| formula | system | method | remark | quadrupole coupling C_Q of ¹⁷O [MHz] |
|---|---|---|---|---|
| amorphous InGaZnO₄ with a low mass density of 5.24 g cm⁻³ | O atom (bonded to 2 In and 2 Zn; 3.43 Å from the defect) at interstitial H (charge +1; as a hydroxyl; nearest metals Zn at 2.6 Å, In at 2.6 Å, In at 2.7 Å, Zn at 2.9 Å and Zn at 3.1 Å) | LAK on r2SCAN geometries | such values missed their lab check; a learned potential made the glass | 1.91 |